First-principles data

r2SCAN meta-GGA predicts that a Zn atom (bonded to 4 O; 2.89 Å from the defect) at an O vacancy holding one H (charge -1; as H on metal; the missing O was bonded to 1 Ga and 2 Zn; nearest metals Zn at 1.9 Å, Ga at 2.0 Å, Zn at 2.1 Å, Ga at 2.6 Å and Zn at 2.9 Å) in glassy InGaZnO$_{4}$ (remark: not checked against measurements; a learned potential made the glass; metals trap two of the electrons, and in HSE06 such forms are almost never as stable as charge +1; includes a lasting rearrangement of the glass; without the cell's charged background, about 0.2 eV higher per unit of positive charge; with the core hole its sign may differ) has an initial-state Zn 1s core-level shift (CLS) from the mean Zn binding energy in the defect-free film of -0.35 eV and a change in the atom's initial-state Zn 1s binding energy on introducing the defect of 0.04 eV.